## amorphous In-Ga-Zn oxide (In:Ga:Zn = 3:2:1), In atom (neighbours O at 2.10, 2.10, 2.15, 2.17 and 2.43 Å; H at 1.87 Å; nearest metal In at 3.12 Å; 1.87 Å from the defect) at an O vacancy holding one H (charge -1; as H on metal; the missing O was bonded to 3 In; nearest metals In at 1.9 Å, In at 2.0 Å, In at 2.4 Å, In at 3.0 Å and Ga at 3.5 Å)
HSE06 ΔSCF on r2SCAN geometries results
remark: not checked against measurements; a learned potential made the glass; metals trap two of the electrons, and in HSE06 such forms are almost never as stable as charge +1; without the cell's charged background, about 0.2 eV higher per unit of positive charge
In 3d core-level shift (CLS) from the mean In binding energy in the pristine film: -0.40 eV

## amorphous In-Ga-Zn-O (In:Ga:Zn = 3:1:2), In atom (with a share of the trapped electrons; neighbours O at 2.17, 2.18, 2.19 and 2.20 Å; H at 2.41 Å; nearest metal Ga at 2.71 Å; 2.07 Å from the defect) at an O vacancy with one H 2.3 Å away (charge -1; as H on metal; the missing O was bonded to 3 In and 1 Ga; the metals nearest to the vacant site are Ga at 1.8 Å, In at 2.1 Å, In at 2.3 Å, In at 2.7 Å and Zn at 3.0 Å)
r2SCAN ΔSCF results
remark: not checked against measurements; a learned potential made the glass; the structure isn't a minimum in HSE06; it may ionize in a larger cell; metals trap two of the electrons, and in HSE06 such forms are almost never as stable as charge +1; without the cell's charged background, about 0.2 eV higher per unit of positive charge
In 3d core-level shift (CLS) from the mean In binding energy in the pristine film: -0.94 eV

## amorphous In-Ga-Zn-O (In:Ga:Zn = 2:1:3), In atom (with a share of the trapped electrons; neighbours O at 2.08, 2.19, 2.25 and 2.64 Å; nearest metal Ga at 2.58 Å; 3.75 Å from the defect) at interstitial H (charge -1; as a hydroxyl; nearest metals Zn at 2.4 Å, Ga at 2.5 Å, Ga at 2.5 Å, Ga at 2.6 Å and Zn at 3.3 Å)
LAK ΔSCF on r2SCAN geometries results
remark: not checked against measurements; a learned potential made the glass; metals trap two of the electrons, and in HSE06 such forms are almost never as stable as charge +1; includes a lasting rearrangement of the glass; without the cell's charged background, about 0.2 eV higher per unit of positive charge
In 3d core-level shift (CLS) from the mean In binding energy in the pristine film: -0.30 eV

## amorphous In-Ga-Zn-O (In:Ga:Zn = 4:2:3), metal with a share of the trapped electrons at interstitial H (charge -1; with two electrons trapped on metals)
r2SCAN ΔSCF results
remark: not checked against measurements; a learned potential made the glass; without the cell's charged background, about 0.2 eV higher per unit of positive charge; most sites may ionize in a larger cell; some sites include a lasting rearrangement of the glass; most sites are probably less stable than at charge +1
In 3d XPS binding-energy shift from the element's average in the defect-free film (mean over 30 In-occupied sites): -0.46 eV
minimum In 3d core-level binding-energy shift over 30 In sites (relative to the In mean in the defect-free film): -0.98 eV
In 3d core-level binding energy shift relative to the In average in the defect-free film (maximum over 30 sites where the atom is In): 0.09 eV
mean In 3d binding energy of the 9 sites bound to 3 O minus that of all In atoms in the defect-free film: -0.45 eV
mean In 3d binding energy of the 16 sites bound to 4 O minus that of all In atoms in the defect-free film: -0.47 eV

## amorphous In-Zn oxide (In:Zn = 2:1), In atom (neighbours O at 2.08, 2.15, 2.19, 2.25 and 2.61 Å; H at 1.82 Å; nearest metal In at 3.04 Å; 1.82 Å from the defect) at interstitial H (charge -1; as H on metal; nearest metals In at 1.8 Å, In at 1.9 Å, Zn at 2.6 Å, In at 3.2 Å and Zn at 3.5 Å)
LAK ΔSCF on r2SCAN geometries results
remark: not checked against measurements; a learned potential made the glass; usually not the lowest form at this charge; without the cell's charged background, about 0.2 eV higher per unit of positive charge
In 3d core-level shift (CLS) from the mean In binding energy in the pristine film: 0.06 eV

## amorphous In-Ga-Zn-O (In:Ga:Zn = 2:3:1), In atom (neighbours O at 2.09, 2.16, 2.18, 2.18, 2.19 and 2.48 Å; nearest metal Ga at 3.12 Å), quenched structure 7, no defects
r2SCAN ΔSCF results
remark: not checked against measurements; a learned potential made the glass
In 3d core-level shift (CLS) from the mean In binding energy in the pristine film: 0.09 eV

## monoclinic HfO2 (P21/c), nearest-neighbor In_Hf–Cu_i pair, charge 0, atom: In with 7 O at 2.13 to 2.47 Å and 1 Cu at 2.46 Å, part of the defect
r2SCAN ΔSCF results
remark: such values missed their lab check, which had only other elements
In 3d core-level shift with respect to In_Hf in the -1 charge state: 0.32 eV
In 3d initial-state CLS vs. In_Hf (q = -1): 0.43 eV
final-state relaxation contribution to the In 3d BE shift (reference: In on the Hf sublattice at charge -1): -0.11 eV

## amorphous In-Ga-Zn-O (In:Ga:Zn = 10:1:1), In atom (with a share of the trapped electrons; neighbours O at 2.16, 2.19, 2.27 and 2.32 Å; nearest metal In at 2.99 Å; 2.04 Å from the defect) at an O vacancy holding one H (charge -1; as H on metal; the missing O was bonded to 4 In; nearest metals In at 2.0 Å, In at 2.0 Å, In at 2.5 Å, In at 2.5 Å and Zn at 3.4 Å)
LAK ΔSCF on r2SCAN geometries results
remark: not checked against measurements; a learned potential made the glass; it may ionize in a larger cell; metals trap two of the electrons, and in HSE06 such forms are almost never as stable as charge +1; without the cell's charged background, about 0.2 eV higher per unit of positive charge
In 3d core-level shift (CLS) from the mean In binding energy in the pristine film: -0.58 eV

## amorphous indium-gallium oxide (2:1 In:Ga), In atom (with a share of the trapped electrons; neighbours O at 2.21, 2.25, 2.31, 2.35 and 2.40 Å; nearest metal In at 2.84 Å; 5.91 Å from the defect) at interstitial H (charge -1; as a hydroxyl; nearest metals In at 2.5 Å, In at 2.6 Å, In at 2.7 Å, Ga at 2.8 Å and Ga at 3.1 Å)
r2SCAN ΔSCF results
remark: not checked against measurements; a learned potential made the glass; metals trap two of the electrons, and in HSE06 such forms are almost never as stable as charge +1; includes a lasting rearrangement of the glass; without the cell's charged background, about 0.2 eV higher per unit of positive charge
In 3d core-level shift (CLS) from the mean In binding energy in the pristine film: -0.29 eV

## InGaZnO4 in a low-density amorphous state at 4.75 g/cm³, In atom (with a share of the trapped electrons; neighbours O at 2.12, 2.17 and 2.22 Å; H at 2.22 Å; nearest metal In at 2.92 Å; 1.65 Å from the defect) at an O vacancy holding one H (charge -1; as H on metal; the missing O was bonded to 3 In; nearest metals In at 1.7 Å, In at 1.7 Å, In at 2.2 Å, Zn at 3.1 Å and Zn at 3.3 Å)
LAK ΔSCF on r2SCAN geometries results
remark: not checked against measurements; a learned potential made the glass; it may ionize in a larger cell; metals trap two of the electrons, and in HSE06 such forms are almost never as stable as charge +1; without the cell's charged background, about 0.2 eV higher per unit of positive charge
In 3d core-level shift (CLS) from the mean In binding energy in the pristine film: -0.76 eV